Task: estimate the optB88-vdW result for Li_Sb in tetradymite-type Sb2SeTe2 (space group R-3m) (1/14 substitution) (remark: doubtful: it includes the strain energy of another functional's geometry).
Answer: substitution energy E_sub -0.66 eV

Task: estimate the r2SCAN meta-GGA result for PtAu2 (space group P-3m1).
Answer: average volume per atom 16.7 A^3/atom

Task: estimate the PET-OMAD-S (machine-learned potential) result for CaSc4Ga5 (space group P4/mmm).
Answer: E_f -0.60 eV/atom

Task: estimate the optPBE-vdW result for Ni_Pd (next to 6 In and 3 U) in UPdIn (space group P-62m) (x_Ni = 11.1%).
Answer: density of states within about 0.4 eV of the Fermi energy 2.012 states/eV per atom, degree of spin polarisation around EF 69.97 %, M_tot per cell 20.92 Bohr magnetons and highest spin magnetic moment among all atomic sites 2.201 Bohr magnetons

Q: What does r²SCAN+D3(BJ) give for Bi substituting for S (site 2 of 2) in TaW3S2Se6 (space group P3m1) (1 in 6)?
A: The density of states within about 0.4 eV of the Fermi energy is 0.314 states/eV per atom.

Task: estimate the DFT (PBEsol) result for a RuCoGaGe(110) slab (space group F-43m) (6.2 Å thick layer).
Answer: electron work function 4.88 eV

Q: What does r2SCAN meta-GGA give for SrMo8C9 (space group R3m) (two dopants in close proximity)?
A: The density of states within about 0.4 eV of the Fermi energy is 0.365 states/eV per atom and the defect pairing energy (negative when pairing is favourable) is -3.551 eV.

Q: What does PBEsol+DMFT give for neutral V_O (next to 2 Ta) in Ba3FeTa2O9 (space group P-3m1) (30-atom supercell)?
A: The largest paramagnetic-state d-shell local moment at long times is 3.850 Bohr magnetons and the maximum instantaneous local moment of a d shell is 3.875 Bohr magnetons.